Calculated properties

Compound  System  Theory  Remark  Distance from the attacked Hf to the leaving O [Å]  Distance from the attacked Hf to the molecule's O [Å]  Distance from the molecule's O to the transferred H [Å]  Distance from the leaving O to the transferred H [Å]
amorphous HfSiO4  reaction Hf-O + H2O → Hf-OH + H-O of one molecule with one Hf-O bond, at one 2.1 Å bond picked for a low transition state, with the attacked Hf bonded to 5 O, and the leaving O to 3 Hf at angles of 97° and 108° to the bond, with the molecule beside it, before it reacts  r²SCAN+rVV10  a learned potential made the glass  2.21  2.18  0.97  2.23